{"compound": "GaSb", "measured": "band gap 0.68 eV (zinc-blende, direct)", "method": "B3LYP", "computed E_gap [eV]": 1.0}
{"compound": "W2Re", "space_group": "Fmmm", "method": "r²SCAN", "volume per atom [Å³ per atom]": 16}
{"compound": "SbGaSe₂Te", "system": "freestanding sheet", "method": "PBE+D3(BJ)", "remark": "doubtful", "electron affinity (EA) [eV]": 4.3}
{"compound": "ThAg2", "space_group": "P6/mmm", "method": "AM05", "computed E_gap [eV]": 0.0}
{"compound": "Sb2SeTe2", "system": "sheet, two layers, turned 180°, Te over Sb", "method": "PBE+D3(BJ)", "computed smallest valence-to-conduction band gap at the same k-point [eV]": 0.426}
{"compound": "rhombohedral ordered Al₀.₂₅In₀.₂₅Ga₀.₅Sb₀.₂₅As₀.₇₅", "space_group": "R3m", "system": "superlattice with 1/1 periodicity", "method": "revPBE", "remark": "doubtful: it includes the strain energy of another functional's geometry", "formation enthalpy [eV per atom]": -0.3}
{"compound": "tetragonal ordered Hf₀.₅Zr₀.₂₅Ti₀.₂₅O₂", "space_group": "P-4m2", "system": "superlattice with 1/1 periodicity", "method": "PET-OMAD-S (machine-learned potential)", "volume per atom [Å³ per atom]": 11}
{"compound": "SnZnSe₂", "system": "freestanding sheet, bilayer, parallel stacking, Se over Se", "method": "LDA", "remark": "doubtful", "E_vac − E_VBM [eV]": 6.6}
{"compound": "YMnCo", "space_group": "Imma", "method": "PBEsol", "density of electronic states g(E) within roughly 0.4 eV on either side of the Fermi level [states/eV per atom]": 1.091, "spin polarization around the Fermi energy [%]": -6.21, "maximum local spin moment [μB]": 2.165}
{"compound": "cubic Li₂CuGe", "space_group": "F-43m", "method": "PBE", "lattice constant a [Å]": 5.971, "density [g/cm³]": 4.681, "average nearest-neighbor distance [Å]": 2.586, "average bond length from Ge to its 8 closest atoms [Å]": 2.586}
{"compound": "tetragonal KLaRu₂O₆", "space_group": "P4/mmm", "method": "PW91", "density of electronic states g(E) within roughly 0.4 eV on either side of the Fermi level [states/eV per atom]": 0.642, "spin polarization around the Fermi energy [%]": 2.02}
{"compound": "BiSbSe3", "system": "sheet, two layers, parallel, Se over Sb", "method": "HSE06+D3(BJ)", "computed E_gap [eV]": 0.8}
{"compound": "MoSeTe", "system": "freestanding sheet, 2L, θ = 0°, Se-over-hollow registry", "method": "LDA", "remark": "doubtful", "electron affinity (EA) [eV]": 3.7}
{"compound": "tetragonal Ba₄BiSb", "space_group": "P4/mmm", "system": "superlattice with 2/2 periodicity", "method": "SCAN", "density of electronic states g(E) within roughly 0.4 eV on either side of the Fermi level [states/eV per atom]": 0.534}
{"compound": "monoclinic ordered Hf₀.₅Zr₀.₅C", "space_group": "C2/m", "method": "PET-OMAD-S (machine-learned potential)", "formation enthalpy [eV per atom]": -1.0}
{"compound": "orthorhombic SrSeS", "space_group": "Cmmm", "system": "superlattice with 1/1 periodicity", "method": "optB88-vdW", "remark": "doubtful", "reciprocal of the direction-averaged inverse hole effective mass [m0]": 0.771}